Computed values

Formula & Space group & Theory & Remark & Formation enthalpy [eV atom⁻¹] & expt. \\
\hline
A15 Ta₃Si & - & TM & - & -0.34 & Ta3Si (P42/n): formation enthalpy -154 kJ/mol (298 K) \\
HfSn₂S₃Se₃ & P3m1, #156 & rSCAN & doubtful: it includes the strain energy of another functional's geometry & -0.85 & - \\
MgGeBi₂ & I4̄2d, #122 & PET-OMat-S (machine-learned potential) & - & 0.11 & - \\
HfNb₅N₆ & P6̄m2, #187 & DFT-LDA & doubtful: it includes the strain energy of another functional's geometry & -1.86 & - \\
MgGeN₂ & R3̄m, #166 & DFT (PBEsol) & - & -0.51 & - \\
AgGe₂SiP₄ & Fmm2, #42 & PBEsol+D3 & doubtful: it includes the strain energy of another functional's geometry & -0.03 & - \\
BaLaIn₂ & P4/mmm, #123 & AM05 & doubtful: it includes the strain energy of another functional's geometry & -0.45 & - \\
Hf3TiRh2 & P4/mmm & r2SCAN meta-GGA & - & -0.61 & - \\
wurtzite InBi & - & DFT (PBEsol) & - & 0.07 & - \\
ZnRh3 & P-6m2 & rSCAN & doubtful: it includes the strain energy of another functional's geometry & -0.11 & - \\
In₂Ga₂AsSb₃ & Pm, #6 & SOGGA & - & -0.05 & - \\
dolomite-type CdMgC2O6 & R-3 & DFT (PBEsol) & - & -1.78 & - \\
Sn₅S₂SeTe₂ & C2/m, #12 & DFT-LDA & doubtful: it includes the strain energy of another functional's geometry & -0.38 & - \\
TiMoGe & Pmmn & optB88-vdW & doubtful: it includes the strain energy of another functional's geometry & -0.33 & - \\
CsGeSb & P3m1, #156 & PET-MAD-S 1.6+D3(BJ) (machine-learned potential) & - & -0.36 & - \\
SrCa2LaIr & P4/mmm & DFT (PBEsol) & - & -0.24 & - \\
ScNaTe₂ & P4̄2₁m, #113 & rSCAN & doubtful: it includes the strain energy of another functional's geometry & -1.25 & - \\
Zn₇S₂Se₂Te₃ & C2/m, #12 & DFT (PBEsol) & - & -0.33 & - \\
AgAl₃As₂Se₂ & P4̄m2, #115 & r2SCAN meta-GGA & - & -0.67 & - \\
NbMoPt₆Zn₄ & I4/mmm, #139 & r2SCAN+SOC & - & -0.57 & - \\
YRh₂GeAs & I4mm, #107 & MACE-MPA-0 (machine-learned potential) & - & -0.90 & - \\
MgIn₂TiO₆ & R3, #146 & DFT (PBEsol) & - & -2.29 & - \\
Mo₄GaGeC₂ & P6̄m2, #187 & r2SCAN meta-GGA & - & -0.12 & - \\
PdSnS₂ & R3̄m, #166 & BLYP & - & -0.18 & - \\